Computed values

* N on O's site with added F near the interface of amorphous SiO2 on amorphous InGaZnO4, 6.5 Å into the amorphous InGaZnO4 from interface 1: TASK (remark: one site in one model; a metastable level in HSE06; the glass itself may hold the carrier; includes a wider rearrangement of the stack; an unsure charge correction; its depth differs with its charge; the same calculation in HSE06 missed its lab check) ε(+2/+1) − E_VBM, a-InGaZnO4 0.79 eV